{"compound": "Sr4Li4CuAg3O8", "space_group": "Pm", "method": "r2SCAN", "reciprocal of the direction-averaged inverse hole effective mass [m_e]": 1.173}
{"compound": "CaPtPdAl2", "space_group": "P4/nmm", "system": "neutral Al-on-Pt antisite, 40-atom cell", "method": "optB86b-vdW", "DOS near EF (about ±0.4 eV) [states/eV per atom]": 0.484}
{"compound": "tetragonal BaMnFeAs2", "space_group": "#119", "method": "PBEsol", "remark": "doubtful", "bulk modulus K [GPa]": 53}
{"compound": "orthorhombic ordered AlAs0.2Sb0.8(1 0 0)", "space_group": "#44", "system": "4.3 Å thick", "method": "HSE06", "CBM depth below vacuum [eV]": 3.6}